DFT results

Task: estimate the DFT (r2SCAN) result for Co8 Pd1 (I4/mmm).
Answer: elongation of the Wulff shape 1.04, particle flatness (Wulff model) 1, dominant facet family's share of the equilibrium crystal shape (ECS) area 43 %, average surface energy γ_avg of the Wulff particle 2.25 J/m², formation energy of a 5 nm nanoparticle 0.240 eV per atom and sphericity of the equilibrium crystal shape 0.95

Q: What does DFT (r2SCAN) give for LaV3O9 (P21/m)?
A: The elongation of the Wulff shape is 1.03, the particle flatness (Wulff model) is 1.4, the dominant facet family's share of the equilibrium crystal shape (ECS) area is 32 %, the average surface energy γ_avg of the Wulff particle is 0.484 J/m², the formation energy of a 5 nm nanoparticle is -2.782 eV per atom and the sphericity of the equilibrium crystal shape is 0.89.

Task: estimate the DFT (r2SCAN) result for Ni2 O5 P1 (I41/amd).
Answer: elongation of the Wulff shape 1, particle flatness (Wulff model) 1.31, average surface energy γ_avg of the Wulff particle 1.20 J/m², formation energy of a 5 nm nanoparticle -1.610 eV per atom and proportion of the equilibrium crystal habit covered by {001} faces 16.3 %

Task: estimate the DFT (r2SCAN) result for Bi2 Ga2 Y5 (Cmce).
Answer: elongation of the Wulff shape 1.03, particle flatness (Wulff model) 1.425, dominant facet family's share of the equilibrium crystal shape (ECS) area 37 %, average surface energy γ_avg of the Wulff particle 0.91 J/m², formation energy of a 5 nm nanoparticle -0.687 eV per atom and sphericity of the equilibrium crystal shape 0.90